Calculated properties

zinc-blende ZnTe, under uniaxial strain of +2% in the [111] direction
functional: PBEsol
longitudinal acoustic velocity (polycrystalline average): 3.776 km s⁻¹
v_t (polycrystal): 2.057 km s⁻¹
θ_D from the mean sound velocity: 224.3 K
measured: unstrained ZnTe (F-43m): longitudinal speed of sound 3.8 km/s (298 K), Debye temperature 220 K

cubic Co3OsAl4 [Im-3m]
functional: PBEsol
longitudinal acoustic velocity (polycrystalline average): 6.829 km s⁻¹
v_t (polycrystal): 4.010 km s⁻¹
θ_D from the mean sound velocity: 579.0 K

cubic ordered CuI0.25Br0.75 [P-43m]
functional: GFN1-xTB (tight binding)
longitudinal acoustic velocity (polycrystalline average): 3.707 km s⁻¹
v_t (polycrystal): 1.629 km s⁻¹
θ_D from the mean sound velocity: 185.3 K

Rh3Pt [Pm-3m]
functional: PBEsol
longitudinal acoustic velocity (polycrystalline average): 5.775 km s⁻¹
v_t (polycrystal): 3.209 km s⁻¹
θ_D from the mean sound velocity: 443.1 K